Task: estimate the scalar-relativistic r²SCAN result for a free pair of neutral silicon and tungsten atoms (interaction energy as a fraction of the bare internuclear repulsion, lowest state identified) (remark: not checked against measurements; lacks spin-orbit coupling, which matters here).
Answer: screening function φ(1.5 Å) 0.00107, screening function φ(1.6 Å) 0.000604, screening function φ(1.8 Å) 7.56e-06, screening function φ(2 Å) -0.000287 and screening function φ(2.2 Å) -0.000423

Task: estimate the HSE result for tin hopping between interstitial positions in A-type La₂O₃ (path: the lowest for long-range travel within one plane, charge 0) (remark: not checked against measurements).
Answer: diffusion energy barrier 0.68 eV, volume of migration, defined as +∂E_m/∂p 2.0 Å^3, slope of migration energy vs. tensile biaxial strain in the (001) plane 74 meV/%, lower limit over orientations of the slope of hopping barrier versus tensile strain, uniaxial loading along [100] -118 meV/% and max. dE_m/dε over orientations (uniaxial stress ∥ [100], tensile ε > 0) 158 meV/%

Q: What does RPBE//r²SCAN+rVV10 give for the reaction O-H* + AlMe3 → O-AlMe2* + CH4 (first ligand exchange) on amorphous InGaZnO4 with 6.9 OH per nm² (1.16 nm² cell) (remark: r2SCAN+rVV10 missed its lab check on barriers; one patch of a glass that a learned potential made)?
A: The activation barrier relative to the adsorbed state is 0.49 eV, the energy of the transition state above the separated reactants is -0.26 eV and the E_b,rev referenced to the adsorbed products is 1.91 eV.

Task: estimate the RPBE//rev-vdW-DF2 result for Si(CH3)(N(C(CH3)(NCH(CH3)2))(CH(CH3)2)) adsorbed on Co(0001) (remark: the same calculation in rev-vdW-DF2 missed its lab check).
Answer: ΔE_f [CH₄(g)/SiH₄(g)/NH₃(g)/H₂(g) reference] 9.05 eV

Q: What does LDA on r²SCAN geometries give for [001](110) slip in cubic NiAl (Pm-3m) (ε_zz = +3% (z ∥ plane normal), enthalpy at the corresponding fixed σ_zz) (remark: not checked against measurements)?
A: The unstable stacking fault energy γ_usf with in-plane relaxation also allowed is 641 mJ/m².

Task: estimate the B2GP-PLYP-D3(BJ)//ωB97X-D3(BJ) result for the gas-phase electron-impact dissociative ionization ReI₅ + e⁻ → I⁺ + ReI₄ + 2e⁻ (remark: not checked against measurements; includes a large, rough spin-orbit shift).
Answer: thermochemical threshold at 0 K 12.13 eV

Q: What does r²SCAN+rVV10 give for ferroelectric orthorhombic (Pca2_1) ZrO₂(111) sandwiched between short-circuited Cu(111) electrodes (single-domain film of 6 cation layers, sharp interfaces, fcc Cu electrodes strained to the film lattice, P relative to cubic fluorite) (remark: not checked against measurements)?
A: The avg. out-of-plane polar cation–anion offset (bulk) is 0.17 Å.

Q: What does HSE give for MAX-phase Ti₂AlN (geometry optimized at the r²SCAN level)?
A: The a-axis ρ₀λ figure of merit in the constant-mean-free-path approximation is 14.0 ×10⁻¹⁶ Ω m², the ρ₀λ product along c (constant mean free path approximation) is 14.5 ×10⁻¹⁶ Ω m² and the resistivity × mean free path (constant MFP, based on direction-averaged conductivity) is 14.2 ×10⁻¹⁶ Ω m².

Task: estimate the ωB97X-D3(BJ) result for gaseous AlCl3(OH2)⁺ (doublet, cation of: aquatrichloroaluminium).
Answer: net atomic charge of aluminum in the Hirshfeld scheme 0.54 e, lowest Cl Hirshfeld atomic charge -0.11 e, most positive Hirshfeld charge on a single Cl atom 0.09 e, Hirshfeld charge on the aqua ligand 0.40 e, Hirshfeld spin population on the Al atom 0.01 and lowest integrated spin density on a single Cl atom (Hirshfeld partitioning) 0.00

Q: What does r²SCAN-D4//PBE0-D3(BJ) give for the gas-phase reaction InH2(NMe2) → InH(NMe2) + H (remark: not checked against measurements)?
A: The bond dissociation energy at 298 K (as an enthalpy) is 290.5 kJ mol⁻¹.

Task: estimate the r²SCAN result for N at the Σ5 (210)[001] symmetric tilt grain boundary in bcc W (one solute atom per 0.90 nm²) (remark: this method missed its lab check).
Answer: minimum segregation energy over all sites, relative to an interstitial site in bulk W (negative if bound) -2.95 eV

Q: What does HSE give for regular indium-oxygen bond near the interface of amorphous Al₂O₃ on amorphous InGaZnO₄ (3.3 Å into the amorphous InGaZnO4 from interface 2, total charge 0, reaction: In-O + HF → In-F + H-O) (remark: one path at one site in one model; the start was held apart, and is no minimum; the start is hardly a minimum; a higher saddle may be missing; more than one step, with one saddle converged; the path dips below its start; not checked against measurements)?
A: The forward reaction barrier is 0.02 eV.